A neutral V_C center in TiZr₂C₂ (space group C2/m, no. 12) was studied in r2SCAN with the RPA's correction, where its vacancy formation energy for the most electronegative species with RPA correction equals 2.29 eV. A neutral V_S center in MgCaS₂ (space group R-3m, no. 166) was studied in r2SCAN with the RPA's correction, where its vacancy formation energy for the most electronegative species with RPA correction equals 5.26 eV. Within r2SCAN with the RPA's correction, a neutral V_N center in Zr₆N₅ (space group C2/m, no. 12) is found to have a vacancy formation energy for the most electronegative species with RPA correction of 3.49 eV. Within r2SCAN with the RPA's correction, a neutral V_O center in SnTiO₄ (space group Cmmm, no. 65) is found to have a vacancy formation energy for the most electronegative species with RPA correction of 4.50 eV. Within r2SCAN with the RPA's correction, a neutral Vac_C center in VTi₃C₄ (space group Cmmm, no. 65) is found to have a vacancy formation energy for the most electronegative species with RPA correction of 0.11 eV.